## cubic perovskite BaMoO3 (space group Pm-3m), Sc substituting for Ba, 25% Sc
TM results
remark: doubtful: the cell's symmetry or starting geometry may have kept it from a lower structure
density of states within about 0.4 eV of the Fermi energy: 0.594 states/eV per atom